Simulation summary

- amorphous Ga₂O₃, O atom (bonded to 3 Ga; 1.76 Å from the defect) at an O vacancy (charge +2; the missing O was bonded to 3 Ga; nearest metals Ga at 1.8 Å, Ga at 2.5 Å, Ga at 2.5 Å, Ga at 2.5 Å and Ga at 3.1 Å): DFT (r2SCAN) (remark: such values missed their lab check; a learned potential made the glass; includes a lasting rearrangement of the glass) ¹⁷O NMR quadrupolar coupling parameter C_Q 6.20 MHz, asymmetry parameter η of the electric field gradient tensor 0.35